formula	space group	case	method	remark	number of broken bonds per unit area [per nm²]	longitudinal elastic constant normal to the plane [GPa]
iron monoaluminide	Pm-3m	brittle cleavage parallel to the (111) crystallographic plane, cut between atomic planes 0.82 Å apart, with Fe outermost on one side and Al on the other	r²SCAN	a lower, probably false magnetic state was set aside	85.9	416